Calculated properties

aqueous cleavage of the Ge-Si bond of GeH-Si at a corner of a ten-atom cage cut from silicon and capped with H, as on a (111) face, with Si elsewhere (a cluster model of SiGe) by HF, 1 M etchant, +3 explicit H2O, direct reaction, no adduct formed / PBE0-D3(BJ)/SMD//B3LYP-D4 (remark: this method missed its lab check; ωB97M-V's barriers for Ge and SiGe are far above those from measured etch rates) / Gibbs energy barrier at 25 °C (largest rise from the reactants or any minimum reached first): 186.2 kJ/mol / log10 of the Eyring rate per bond in s⁻¹ (25 °C, 1 mol/L of etchant): -19.8
surface reaction Si2H6_ads → SiH3SiH2_ads + H_ads on Ru(0001) with 5.9 × 10¹⁴ cm⁻² of preadsorbed O, slab cell with a surface area of 1.02 nm² / RPBE//rev-vdW-DF2 (remark: an adsorbate has partly split) / reverse activation barrier from the separately adsorbed products: 0.04 eV
amorphous HfO2/amorphous SiO2 heterostructure, Ti on Hf's site (charge -1; spin moment 1 μB; at the interface; nearest its centre are Ti at 0.0 Å, O at 1.9 Å and O at 2.0 Å) in a stack / PBEsol on HSE06 geometries (remark: atoms' shifts narrowly missed their lab check; one small model of the interface; includes a wider rearrangement of the stack) / initial-state O 1s binding-energy shift caused by the defect (one atom 1.9 Å from the defect's centre): -0.32 eV / initial-state O 1s binding-energy shift caused by the defect (one atom 2.0 Å from the defect's centre, the lower in value of 2 sorts there): 0.09 eV / initial-state O 1s binding-energy shift caused by the defect (one atom 2.0 Å from the defect's centre, the higher in value of 2 sorts there): 0.18 eV / initial-state O 1s binding-energy shift caused by the defect (one atom 2.1 Å from the defect's centre): -0.13 eV / initial-state O 1s binding-energy shift caused by the defect (one atom 2.2 Å from the defect's centre): -0.24 eV / initial-state O 1s binding-energy shift caused by the defect (one atom 2.4 Å from the defect's centre): -0.31 eV
decomposition SiH2CH2CHCH2* → SiHCH2CHCH2* + H* over MnP-structured RhSi (011), Si termination, axes b < a < c / rev-vdW-DF2 (remark: this method missed its lab check; no saddle was found on the path) / energy of the proposed path's top above the adsorbed reactant: 0.42 eV
Σ3 (112)[1-10] symmetric tilt grain boundary of CsCl-structured NiAl with substitutional Mg on Ni sites, 2.49 solute atoms/nm² / r2SCAN / shortest Mg-Ni distance: 2.46 Å / shortest Mg-Al distance: 2.57 Å / Bader charge of the Mg solute: 1.56 e / expansion normal to the boundary, relative to the clean one: 0.13 Å
3C-SiC (F-43m), Pt on C's site, charge +2, no free-carrier scattering / HSE06 (partly with r2SCAN force constants) + T-matrix and Boltzmann transport (remark: the same calculation in r2SCAN missed its lab check on dopants that give free carriers; the defect's scattering is probably a little low; from a small supercell, whose images affect the defect strongly) / lattice thermal conductivity at 300 K (1e17 defects/cm³): 538 W/(m K) / lattice thermal conductivity at 300 K (1e18 defects/cm³): 518 W/(m K) / lattice thermal conductivity at 300 K (1e19 defects/cm³): 410 W/(m K) / lattice thermal conductivity at 300 K (1e20 defects/cm³): 171 W/(m K)
cubic AlN (100) slab model (rock salt, Fm-3m, 6 cation layers, no substrate), zero adsorbate coverage / HSE06 on r2SCAN+rVV10 geometries (remark: not checked against measurements) / surface energy (mean of both faces): 1.49 J/m² / energy relative to the bulk wurtzite (P63mc) phase: 564.8 meV per cation / energy of the crystal that it was cut from relative to the bulk wurtzite (P63mc) phase: 313.3 meV per cation / magnitude of the difference between its faces' vacuum levels: 0.01 eV
interstitial C at the coincidence interface of tetragonal MoSi2(110) with bcc Ta(110), one solute atom per 1.06 nm², with Ta strained 1.4% and -3.1% to fit a 3:7 surface-cell match at 24.7° rotation / PBEsol (remark: the same calculation in r2SCAN missed its lab check; an idealized interface, with no sites tried inside the Ta; the conductor would break within itself first) / Rice-Wang change in the work of separation per solute atom (negative if embrittling) (solute on the Ta fracture surface): -0.66 eV
Si(111):H (1 H per top Si), etch step (*Si)3Si• + SF6(g) → (*Si)3SiF + SF5(g) (the dangling bond taking F from SF6), A_cell = 1.15 nm² / r2SCAN+rVV10 / length of the new Si-F bond in the product: 1.62 Å
gas-phase reaction MgEtCl → MgCl + Et / PBE0-D3(BJ) (remark: not checked against measurements) / bond dissociation enthalpy at 298 K: 220.7 kJ/mol / reaction entropy at 298 K and 1 bar: 159 J/(mol K)
protolysis transition state (NbCl5 + HN(CH3)2 → Nb(N(CH3)2)Cl4 + HCl, gas phase), on the singlet surface / ωB97X-D3(BJ) / H-Cl distance (forming bond): 1.40 Å / H-Cl Mayer bond order (forming bond): 0.71
Al (Fm-3m), mode I cleavage on (310), fracture between adjacent planes of atoms initially 0.63 Å apart / RPBE on rescaled r2SCAN geometries (remark: not checked against measurements) / relaxed work of separation (both faces together, in the 1×1 cell): 1.90 J/m² / rigid work of separation (both faces together, unrelaxed): 1.945 J/m² / peak traction (in rigid separation, estimated at r2SCAN's peak opening): 11.5 GPa
SiH3(NMe2) adsorbed on α-cristobalite SiO2(101) with 4.9 single silanols per nm², associative (non-dissociative) adsorption at 0.61 nm⁻² / HSE06-D3//r2SCAN+rVV10 (remark: the same calculation in r2SCAN+rVV10 missed its lab check) / adsorption energy (negative if bound): -0.78 eV
amorphous HfO2 with 6.7 OH/nm², methoxo(methyl)bis(methylcyclopentadienyl)hafnium adsorbed on a full inhibitor layer of aniline (bound by aniline + OH* → C6H6N* + H2O; 4.2 per nm²), less one molecule per cell,, in-plane cell area 1.19 nm² / transition-state theory on optB88-vdW//r2SCAN+rVV10 (remark: not checked against measurements; one patch of a glass that a learned potential made; with estimated vibrations) / Arrhenius activation energy of molecular desorption (250 °C): 1.02 eV / log10 of the rate constant of molecular desorption in s⁻¹ (150 °C): 6.6 / log10 of the rate constant of molecular desorption in s⁻¹ (250 °C): 9.0 / log10 of the rate constant of molecular desorption in s⁻¹ (350 °C): 10.5
interstitial H in amorphous In-Zn-O with an In/Zn atomic ratio of 1/3, 153-atom cell, configuration 5 / HSE06 (relaxed in HSE06) (remark: a learned potential made the glass; not checked against measurements; the RPA puts such levels lower in energy) / transition level below conduction band (+1/-1, between each charge's most stable site, counting only the hydride at -1): -1.20 eV / transition level below conduction band (+1/-1, between each charge's most stable site): -0.79 eV
reaction Ta(cyclo[CCHCHCHCH])(Cp)* → Ta(Cp)* + cyclo[CCHCHCHCH]* on Si-terminated TaSi2(10-12) / RPBE//rev-vdW-DF2 (remark: this method puts whole depositions too far uphill) / reaction energy (each species adsorbed separately): -0.66 eV